crystal & symmetry & case & theory & remark & result \\
\hline
monoclinic Al7 Ca2 Cd1 Ir2 & P2/m & - & PET-MAD-S 1.6 (machine-learned potential) & without LO-TO splitting & highest optical phonon frequency at Γ 464 cm⁻¹ \\
ZnTi4In5 & P4/mmm & - & MACE-MPA-0 (machine-learned potential) & - & V/N 19.2 Å^3/atom \\
orthorhombic CdP2 & - & (100)-plane biaxial strain: +2% & PBEsol & - & hole eff. mass (directional harmonic avg.) 0.512 m₀; total energy per atom referenced to zero strain 5.183 meV per atom; avg. in-plane stress (+ = tension) 1.809 GPa \\
trigonal Co2 Ge2 Pd1 Pt1 & P3m1 & - & r2SCAN+rVV10 & - & V/N 13.4 Å^3/atom \\